Formula & Symmetry & Case & Theory & Remark & Work function [eV] \\
\hline
(110)-oriented tetragonal TiMoN surface & I41md & 7.4 Å thick & optB88-vdW & - & 3.73 \\
TaS2 & - & substitutional Nb on the Ta site (Nb_Ta) in a sheet, 25% Nb doping & PBEsol & doubtful & 5.24 \\
PtNiGe2 & - & (010) film, about 11 Å thick (on the ordered crystal's own axes), with Al for the outermost Ge & r²SCAN+SOC & - & 4.36 \\
(11-20)-oriented trigonal CoNiCu surface & P3m1 & 4.9 Å thick & PBEsol & - & 4.52 \\